{"compound": "low-density amorphous InGaZnO4 (4.75 g/cm³)", "system": "O atom (neighbours Zn at 2.01 Å (which has 4 O), Ga at 2.02 Å (3 O), In at 2.21 Å (5 O), In at 2.21 Å (4 O); 2.51 Å from the defect) at an O vacancy (charge 0; the missing O was bonded to 2 In and 1 Ga; nearest metals Ga at 1.4 Å, In at 1.7 Å, In at 2.3 Å, Ga at 3.3 Å and Zn at 3.8 Å)", "method": "HSE06 ΔSCF on r²SCAN geometries", "remark": "not checked against measurements; a learned potential made the glass", "O 1s core-level shift (CLS) from the mean O binding energy in the pristine film [eV]": -0.04}